MACE-MPA-0 (machine-learned potential) gives a neutral H interstitial in IrRh4Al5 [P4/mmm] (40-atom cell, from the pure elements) a formation energy E_f of 1.0 eV. DFT-r2SCAN gives a v_O[0] center (site 4 of 8) in triclinic Nb3LiO8 [No. 1] (36-site supercell) an average nearest-neighbor outward relaxation at the defect site of 0.286 Å and a max. displacement of host atoms of 0.861 Å. optPBE-vdW predicts that monoclinic Zr2HfS2Te4 [No. 8] has an E_form of -1.2 eV per atom. DFT-PBEsol gives a Ge_Al center in orthorhombic AlLuO3 [No. 74] (1 out of 8) an energy of substitution of 6.8 eV. PET-MAD-S 1.6 (machine-learned potential) predicts that Zn3SSe2 [Cc] has an E_form of -0.9 eV per atom. DFT-HSE06 gives a neutral La interstitial in Ba2La2ZnW2O12 [R-3] (38-atom cell, from the pure elements) (remark: doubtful: it includes the strain energy of another functional's geometry) a formation energy E_f of 2.4 eV. DFT-r2SCAN predicts that a v_Ag[0] center in triclinic Ag2PdF5 [No. 2] (32-atom cell, chemical potentials of the pure elements) has a formation energy E_f of 0.7 eV. r²SCAN+D3(BJ) predicts that a v_As[0] center (site 2 of 2) in monoclinic Ga2Sr3As4 [No. 15] (36-atom cell, chemical potentials of the pure elements) (remark: doubtful: it includes the strain energy of another functional's geometry) has a formation energy E_f of 2.8 eV. DFT-PBEsol predicts that the trigonal ZnCuLuAs2 (11-20) surface [No. 156] (8.1 Å thin film) has a valence band maximum below the vacuum level of 4.1 eV. DFT-r2SCAN predicts that Hf3Co2Cu2Au [Ama2] has a mean atomic volume of 16 Å³/atom. DFT-r2SCAN gives cubic IrRhMnSi [No. 216] a mean atomic volume of 13 Å³/atom. DFT-r2SCAN gives a neutral Co-on-Hf antisite in HfRh2Co [P4/mmm] (32-atom cell, from the pure elements) a formation energy E_f of 3.1 eV. r²SCAN+rVV10 gives trigonal CrMo2S2Se4 [No. 156] an a of 6.569 Å and a c lattice constant of 19.56 Å. DFT-HSE06 gives the (10-10) surface of MoPt5 [P-62m] (4.1 Å film) an electronic density of states near the Fermi level (within about 0.2 eV) of 0.916 states/eV per atom. BEEF-vdW predicts that the monoclinic Ag3Pt (0 1 0) surface [No. 12] (4.2 Å thin film) has an electron work function of 4.6 eV. TPSS predicts that a freestanding sheet of CrI3 has a largest local spin magnetic moment μ_spin of 3.049 Bohr magnetons. DFT-HSE06 predicts that a Cs_Ba center in orthorhombic SnHgBaS4 [No. 40] (1 out of 4) (remark: doubtful: a missing or small moment may come from starting with too little spin, or none) has a theoretical energy gap between occupied and unoccupied states of 0.000 eV. r²SCAN+SOC gives W substituting for Hf in HfNi2ZnAl4 [I4/mmm] (1 in 4) (remark: doubtful: it includes the strain energy of another functional's geometry) an energy of substitution of 1.2 eV. DFT-HSE06 predicts that the (100) surface of La6PtZn5 [Cmmm] (7.8 Å film) has a theoretical VBM–CBM gap of 0.0 eV. DFT-PBEsol predicts that orthorhombic Zn3STe2 [No. 44] has a theoretical VBM–CBM gap of 1.0 eV. DFT-PBEsol predicts that Ta4Pd [P-1] has a mean atomic volume of 17 Å³/atom. r²SCAN+D3(BJ) gives Hg3Zn2Te5 [C2] a mean atomic volume of 32 Å³/atom. DFT-PBEsol predicts that a v_Y[0] center in D03 YMg3 (32-site supercell, μ_Y at the Y-rich limit) has a formation energy E_f of 0.6 eV. DFT-PBEsol gives tetragonal Al5Ni2Pt2Ru [No. 99] a mean atomic volume of 13 Å³/atom.